DFT results

| Compound | System | Method | Remark | Shift of the vacuum level by the adsorbate (relative to the adsorbate-free surface) [eV] |
|---|---|---|---|---|
| hydroxylated (001) surface of monoclinic HfO2 with 7.6 bridging OH groups per nm² | intact adsorbed AsH3, surface coverage 0.95 nm⁻² | r2SCAN on r2SCAN+rVV10 geometries | - | -0.42 |
| Si(100)-(2×1), with one OH and one H on each dimer, and every OH on the same side of the row | reacted Br2 (split into 2 × Br (on Si)), coverage 0.85 per nm² | r2SCAN on r2SCAN+rVV10 geometries | the surface is metastable, as it has a lower form; other products may be lower | 0.38 |
| (0001)-oriented wurtzite-phase ZnO, surface-hydroxylated to 5.6 bridging OH groups/nm² | intact adsorbed SiH2Cl2, surface coverage 0.92 nm⁻² | r2SCAN on r2SCAN+rVV10 geometries | the slab has an unscreened polarization field; at best metastable, as a reacted form is lower; a bond of the surface opens | 1.78 |
| hydroxylated monoclinic ZrO2(-111), with 4.5 bridging OH per nm² | intact adsorbed NMe3, coverage 0.75 per nm² | r2SCAN on r2SCAN+rVV10 geometries | - | -0.32 |
| amorphous SiO2 surface at a coverage of 4.1 F atoms per nm² | intact adsorbed 1,2,4-triazole, surface coverage 0.69 nm⁻² | r2SCAN on r2SCAN+rVV10 geometries | one small patch, and a learned potential made the glass; the surface is metastable, as it has a lower form | -0.68 |
| clean MgO(100) surface | reacted XeF2 (split into Xe (with no bond to the surface) and 2 × F (on Mg)), surface coverage 0.71 nm⁻² | r2SCAN on r2SCAN+rVV10 geometries | other products may be lower | 0.49 |
| bare Ge(100), with buckled dimers (p(2×2)) | adsorbed product of the step H2O → OH* + H* (H2O dissociates at a bond to H), coverage 0.78 per nm² | r2SCAN on r2SCAN+rVV10 geometries | the product may have lower forms | -0.03 |
| clean In0.5Ga0.5As(110) surface | adsorbed atomic O, surface coverage 0.69 nm⁻² | r2SCAN on r2SCAN+rVV10 geometries | the alloy is an ordered stand-in; a bond of the surface opens | 0.02 |
| am-Al2O3 with a surface OH concentration of 7.2 per nm² | reacted Hf(NEt2)4 (turned into C16H41HfN4 (with H from the slab, on O)), surface coverage 0.45 nm⁻² | r2SCAN on r2SCAN+rVV10 geometries | one small patch, and a learned potential made the glass; the surface is metastable, as it has a lower form; other products may be lower | -0.25 |
| Si0.5Ge0.5(100)-(2×1), with one H on each dimer atom | adsorbed atomic S, coverage 0.82 per nm² | r2SCAN on r2SCAN+rVV10 geometries | one random arrangement of the alloy; a bond of the surface opens | 0.19 |
| β-Si3N4(0001) with 6.0 Si-H and 6.0 NH per nm² | reacted O2 (turned into HO2 (with H from the slab, on Si)), coverage 0.67 per nm² | r2SCAN on r2SCAN+rVV10 geometries | other products may be lower | 0.41 |
| (0001)-oriented AlN with three-quarters of a monolayer of fluorine atoms, referenced to the topmost aluminum layer | reacted GaMe3 (split into C2H6Ga (on Al and F) and CH3 (on Al)), surface coverage 1.00 nm⁻² | r2SCAN on r2SCAN+rVV10 geometries | the slab has an unscreened polarization field; other products may be lower | 0.00 |
| pristine (101) facet of anatase TiO2 | intact adsorbed pyrrole, surface coverage 0.86 nm⁻² | r2SCAN on r2SCAN+rVV10 geometries | - | -0.36 |